First-principles data

Q: What does MACE-MPA-0 (machine-learned potential) give for Ta$_{2}$Nb$_{3}$Ge (R$\bar{3}$m)?
A: The lowest optical phonon frequency at Γ (imaginary shown as negative) is 70.91 cm-1.

Task: estimate the DFT (r2SCAN) result for ordered TiSi$_{0.75}$Ge$_{0.25}$ (Cm).
Answer: V/N 15 Å^3/atom

Q: What does DFT-PBEsol give for ordered GaP$_{0.25}$As$_{0.25}$Sb$_{0.5}$ (R3m) (P = 3 GPa)?
A: The average DOS within approximately ±0.2 eV of the Fermi level is 0.031 states/eV per atom.

Task: estimate the DFT (r2SCAN) result for Cd2HfSnO6 (R3) (+1.5% biaxial strain in the (0001) plane) (remark: without LO-TO splitting).
Answer: highest optical phonon frequency at Γ 731 cm-1

Task: estimate the PET-MAD-S 1.6 (machine-learned potential) result for PtSn3S8 (R-3m).
Answer: formation energy per atom -0.5 eV/atom

Task: estimate the PET-OMAD-S (machine-learned potential) result for Hf2N2O (I4/mmm) (remark: without LO-TO splitting).
Answer: highest optical phonon frequency at Γ 787 cm-1

Q: What does DFT (r2SCAN) give for strontium carbonate (P2$_{1}$/m)?
A: The ⟨ε$_{∞}$⟩ is 2.623 and the directionally averaged long-wavelength refractive index is 1.619.
As measured, SrCO3 (aragonite type, Pnma) has a refractive index of 1.62 (average over the principal directions).

Q: What does mBEEF give for ordered Ba$_{0.5}$Sr$_{0.5}$Ag$_{2}$GeSi (Amm2) (+3% (001) biaxial strain)?
A: The average DOS within approximately ±0.2 eV of the Fermi level is 0.339 states/eV per atom.

Task: estimate the PET-OMat-S (machine-learned potential) result for MgCu$_{2}$O$_{4}$ (I4$_{1}$/a).
Answer: V/N 10 Å^3/atom

Task: estimate the PET-OMat-S (machine-learned potential) result for In$_{6}$PSb$_{5}$ (C222) (P = 1.5 GPa).
Answer: V/N 33 Å^3/atom

Task: estimate the BEEF-vdW result for Ga$_{2}$AlPAs$_{2}$ (I$\bar{4}$m2).
Answer: calculated energy gap 1.1 eV

Q: What does hybrid DFT (HSE06) give for LaPtGe2Sn (I4mm) (remark: without LO-TO splitting)?
A: The highest optical phonon frequency at Γ is 223 cm-1.